At the HSE06 with spin–orbit coupling level, Ti$_{3}$AlC$_{2}$ MAX phase shows a Seebeck coefficient S (undoped, DOS scattering, 300 K) of 6 μV/K.